First-principles data

Crystal & Symmetry & Case & Method & Result \\
\hline
NbTa3Cs4O12 & Im-3m, no. 229 & - & DFT-r2SCAN & me* 0.43 mₑ \\
BiMgKI6 & P312, no. 149 & - & DFT-HSE06 & formation enthalpy -1.1 eV/atom \\
Cd3MgSeTe3 & P3m1, no. 156 & -3.6% biaxial strain in the (0001) plane & DFT-r2SCAN & calculated electronic band gap 0.9 eV \\
TiHfSr2Se6 & P4mm, no. 99 & - & DFT-PBEsol & electronic DOS in a window of about ±0.2 eV centered on the Fermi energy 0.176 states/eV per atom \\